First-principles data

Formula & Symmetry & Theory & Result \\
\hline
Ti$_3$Fe$_{20}$B$_6$ & Fm$\bar{3}$m & r2SCAN & net moment 1.50 μB/atom \\
V$_2$FePd$_5$ & Pbam & r2SCAN & site moments (V) 1.92 μB; site moments (Fe) -3.23 μB \\
Cu2NbV3(PO4)6 & P1 & r2SCAN+U & shear modulus 47.2 GPa; Young's modulus 119 GPa; Poisson ratio 0.26; density 3.41 g/cm³; hydrostatic bulk modulus 79.1 GPa; universal anisotropy index 0.51 \\
CrPSe3S & C2/m & r2SCAN+rVV10 & bulk over shear modulus 1.63; longitudinal sound speed 3.55 km/s; transverse sound speed 2.06 km/s; mean sound speed 2.29 km/s; Debye temperature 240 K; minimum lattice thermal conductivity 0.53 W/(m K) \\
AcBO$_3$ & Pnma & r2SCAN & energy above hull 0.0 meV/atom; cohesive energy 7.01 eV/atom; density 7.01 g/cm³; formation energy with spin-orbit coupling -3.362 eV/atom \\
K$_2$HfBr$_4$Cl$_2$ & C2/m & r2SCAN+rVV10 & field gradient Vzz (K) -0.85 ×10²¹ V/m²; field gradient's asymmetry (K) 0.07; quadrupole coupling size (K) 1.24 MHz; highest NQR line (K) 0.619 MHz; field gradient Vzz (Hf) -12.0 ×10²¹ V/m²; field gradient's asymmetry (Hf) 0.14 \\
Cs$_2$AgCuF$_6$ & I4/mmm & r2SCAN+U & electrons per atom (filled shells, Cs 5p) 6.0; band centre from the valence band top (filled shells, Cs 5p) -5.71 eV; electrons per atom (filled shells, Ag 4d) 9.4; band centre from the valence band top (filled shells, Ag 4d) -2.73 eV; electrons per atom (filled shells, Cu 3d) 9.1; band centre from the valence band top (filled shells, Cu 3d) -3.39 eV \\
CH6Br3MnP & P1 & r2SCAN+rVV10 & net moment 0.00 μB/atom \\